Within r2SCAN, AlTi₄S₈ (F4̄3m, no. 216) is found to have a bulk over shear modulus of 1.85, a longitudinal sound speed of 6.21 km/s, a transverse sound speed of 3.48 km/s, a mean sound speed of 3.87 km/s, a Debye temperature of 431 K and a minimum lattice thermal conductivity of 1.0 W/(m K).
Within r2SCAN, BiMgF5 (C2/c) is found to have a nearest neighbours (Mg–F) of 1.94 Å and a nearest neighbours (Bi–F) of 2.21 Å.
KBeP3O9 (P212121) was studied in r2SCAN, where its elastic constant (C44) equals 29.1 GPa, its elastic constant (C55) equals 32.3 GPa and its elastic constant (C66) equals 38.7 GPa.
LaNi₂O₄ (C2/c, no. 15) was studied in r²SCAN+U, where its shear modulus equals 56.3 GPa, its Young's modulus equals 150 GPa, its Poisson ratio equals 0.33, its density equals 6.33 g/cm³, its hydrostatic bulk modulus equals 141 GPa and its universal anisotropy index equals 0.90.
Within r2SCAN, Ba2CuGe2Si (Fmmm) is found to have a plasma frequency of 1.10 eV, a rms Fermi velocity of 2.84 ×10⁵ m/s, a resistivity times mean free path of 121 ×10⁻¹⁶ Ω m², a lowest plasma frequency of 0.98 eV, a highest plasma frequency of 1.26 eV and a resistivity times mean free path along best axis of 100 ×10⁻¹⁶ Ω m².
Y₆AmO₁₂ (R3̄, no. 148) was studied in r2SCAN, where its electron effective mass equals 9.80 m_e.
CuNb₂O₆ (C2, no. 5) was studied in HSE06, where its calculated band gap equals 3.15 eV. Experimentally, CuNb2O6 (phase not stated) has a band gap of 1.9 eV (powder, p-type, solution combustion synthesis, calcined at 600 C).
Within r2SCAN, Ba2GeO4 (Pna21) is found to have a r2SCAN gap without the coupling of 4.88 eV.